M'-TbTaO4 was studied in DFT-HSE06, where its volume per atom equals 12.4 Å^3/atom.
Within r²SCAN, against HSE06's band edges, H at an interstitial site in Ag2BeSiS4 (I-4) is found to have a donor level below the CBM of 1.53 eV, an energy separation between the deepest defect level and the nearest band edge of 1.53 eV, an acceptor transition level relative to the valence band maximum of 1.85 eV and a formation energy of interstitial H⁺ with the Fermi level at the valence band maximum of 0.30 eV.
Within DFT-HSE06, Cu2GeSe2S (Imm2) is found to have a volume per atom of 20.7 Å^3/atom.
Within r²SCAN with independent particles and HSE06's gap, at long wavelengths, BaCuScS3 (Cmcm) (gap: HSE06, wavelength: 589, thickness: 500) is found to have a static refractive index in the independent-particle approximation of 2.54 and a long-wavelength birefringence in the independent-particle approximation of 0.136.
Within HSE06 with spin-orbit coupling where it matters, averaged at 300 K, over all directions, AlSbTe (Pnma) is found to have an avg. mh* at the HSE06 level of 0.52 m_e.
LiCaAs (Pnma) was studied in DFT-r2SCAN, where its G equals 37 GPa and its Young's modulus equals 87 GPa.
A Mg dopant on an Al site in Ga2Al4O8(O2) (Pnnm) was studied in the study of a defect in DD-RSH-CAM (with r²SCAN's lattice and size correction), where its EC − ED (DD-RSH-CAM) equals 6.24 eV, its acceptor charge transition level (CTL) of the defect above EV in DD-RSH-CAM equals 3.18 eV and its depth of the deepest CTL from the closest band edge (DD-RSH-CAM functional) equals 3.18 eV.
A Fe dopant on an As site in Ge2As2Se5 (P-3m1) was studied in the study of a defect (r²SCAN+rVV10, against HSE06's band edges), where its E_f(defect) at EF = (EV + EC)/2 for the most favorable chemical potentials equals -0.27 eV and its defect formation energy at mid-gap on the lowest-energy site under the most favorable growth conditions equals -0.27 eV.
Cr3GaC2 (P6_3/mmc) was studied in DFT-PBEsol, where its density ρ equals 6.89 g/cm³, its E_hull (compound itself excluded from the hull) equals 76 meV atom⁻¹ and its DOS at EF equals 0.88 per eV per atom.
Within DFT-HSE06, CsSmCdSe3 (Cmcm) (remark: 4f levels left out) is found to have a calculated energy band gap of 3.04 eV. When it is measured, the band gap is 2.47 eV (single crystal, (010) face).
The (410) surface of SmAgAs2 (Pnma) was studied in DFT-r2SCAN (remark: perhaps lowered by a distortion), where its surface energy per unit area equals 0.86 J/m2.
ZrNbO4F (P222_1) was studied in DFT-HSE06, where its calculated energy band gap equals 4.71 eV.
Co2ZnSi (Fm-3m) was studied in DFT-PBEsol, where its average energy of a set of vacancies equals 0.50 eV.
Within DFT-r2SCAN, Sc3MgIn (Cmcm) is found to have a volume per atom of 23.1 Å^3/atom.
Within vdW-DF-cx, LiBa2Cu (P6_3/mmc) is found to have a net spin moment of 0.00 μ_B/atom.
Within r²SCAN+D4, Nd3NSe3 (Pnma) is found to have a G of 31 GPa and a Young's modulus of 78 GPa.
Li at an interstitial site in Sc6N5 (C2/m) was studied in DFT-r2SCAN, where its binding energy of a single interstitial Li atom equals -2.89 eV, its voltage on addition of one Li atom equals -2.89 V, its relaxation volume Ω_rel of an interstitial lithium atom equals 8.5 Å³ and its change in total magnetization of the cell upon insertion of one Li atom equals 0.00 μB.
Cu3Ta7O19 (P6_3/m) was studied in DFT-HSE06, where its calculated energy band gap equals 2.45 eV.
Pb2ZrTiO6 (P4mm) was studied in DD-RSH-CAM with spin-orbit coupling, where its calculated energy band gap equals 3.65 eV.
Within DFT-r2SCAN, a (201) slab of orthorhombic TiNiSi (Pnma) (no spin) is found to have a workfunction of 4.18 eV.
half-Heusler ZrIrAs (F-43m) was studied in DFT-r2SCAN, where its net spin moment equals 0.00 μ_B/atom.
Within DFT-r2SCAN, double perovskite Ba2MgWO6 (Fm-3m) is found to have an energy gain on self-trapping of an excess electron of 0.35 eV and an electron polaron level below the CBM of 1.25 eV.
Ra2Nb5O9 (P4/mmm) was studied in DFT-r2SCAN, where its net spin moment equals 0.00 μ_B/atom.
Within DFT-r2SCAN, Zn at an interstitial site in Sr3Y(BO3)3 (R-3) is found to have a binding energy of a single interstitial Zn atom of -3.86 eV, a voltage on addition of one Zn atom of -1.93 V, a relaxation volume Ω_rel of an interstitial zinc atom of 23.9 Å³ and a change in total magnetization of the cell upon insertion of one Zn atom of 0.00 μB.
Os2Al3 (I4/mmm) was studied in DFT-r2SCAN, where its G equals 131 GPa and its Young's modulus equals 328 GPa.
A (10-10) slab of Er2Zr3Sn4 (P6_3/mcm) was studied in DFT-r2SCAN, where its surface energy per unit area equals 1.31 J/m2.
Within DFT-r2SCAN, a (210) slab of cubic perovskite SrTaO3 is found to have a surface energy per unit area of 1.16 J/m2.
Within DFT-r2SCAN, Sc2Mg5In (Amm2) is found to have a density ρ of 3.03 g/cm³, an E_hull (compound itself excluded from the hull) of 25 meV atom⁻¹, a cohesive energy Ec of 2.53 eV atom⁻¹ and a DOS at EF of 0.58 per eV per atom.
Within r²SCAN+rVV10, CaZr3N4 (I4/mmm) is found to have a formation energy from the elements of -1.90 eV atom⁻¹.
Within r²SCAN+rVV10, PbAc4Te3 (I4/mmm) is found to have a formation energy from the elements of -1.59 eV atom⁻¹.
A (111) slab of Nb6ReAu (Pm-3) was studied in DFT-r2SCAN, where its surface energy per unit area equals 2.63 J/m2.
Within r²SCAN, from the Fermi surface, Co2FeGa (Fm-3m) is found to have an average plasma frequency ωp of 5.96 eV.